First-principles data

Within r²SCAN on HSE06 geometries, a complex of a Cr interstitial defect and a substitutional Au impurity ($\mathrm{Cr_{i}}$–$\mathrm{Au_{Si}}$) in diamond cubic Si (charge +1, spin 1, about C3v symmetry, nucleus: Si with 4 Si at 2.34 to 2.35 Å, 4.82 Å from the atom with the most spin, mean of 3 alike) (remark: may be spin-contaminated; the isotropic part lacks core polarization) is found to have a Fermi-contact hyperfine coupling a for silicon-29 of -8.85 MHz and a ²⁹Si anisotropic hyperfine parameter b (with A∥ = a + 2b) of 0.88 MHz. Within r²SCAN on HSE06 geometries, a complex of substitutional Sc on the Si site and substitutional P on the Si site ($\mathrm{Sc_{Si}}$–$\mathrm{P_{Si}}$) in 4H-CSi (4H polytype, charge +1, spin 1/2, on the quasi-cubic site of Si and the quasi-cubic site of Si, about C1 symmetry, nucleus: Si with 4 C at 1.86 to 1.90 Å, 1.88 Å from the atom with the most spin) (remark: the isotropic part lacks core polarization) is found to have a Fermi-contact hyperfine coupling a for silicon-29 of 24.7 MHz and a ²⁹Si anisotropic hyperfine parameter b (with A∥ = a + 2b) of -0.42 MHz.